{"compound": "rutile titanium dioxide", "space_group": "P42/mnm, #136", "system": "Ag_{Ti}, charge 0, spin 1/2, about D2h symmetry, nucleus: Ti with 6 O at 1.92 to 2.02 Å, 2.97 Å from the atom with the most spin, mean of 2 alike", "method": "PBEsol on HSE06 geometries", "remark": "hardly checked against measurements for such a metal; this charge is never the stable one", "⁴⁷Ti Fermi contact term a_iso [MHz]": 0.81, "dipolar hyperfine constant T for ⁴⁷Ti (A∥ = a_iso + 2T) [MHz]": 0.26}